{"formula": "MgGe2", "sg": "No. 166", "xc": "PET-OMAD-S (machine-learned potential)", "remark": "without LO-TO splitting", "top zone-centre optical mode [1/cm]": 239}
{"formula": "In3Al2P3Sb2", "sg": "No. 160", "xc": "SevenNet-0 (machine-learned potential)", "remark": "without LO-TO splitting", "top zone-centre optical mode [1/cm]": 400}